non-crystalline Ga-Zn oxide of metal composition Ga:Zn = 1:5, Zn atom (bonded to 4 O at 1.94 to 2.00 Å) (the 3rd highest in coupling of 3 such), melt-quench model no. 7, without defects by HSE06 on r²SCAN geometries (remark: such values missed their lab check; a learned potential made the glass) => quadrupole coupling C_Q of ⁶⁷Zn -11.7 MHz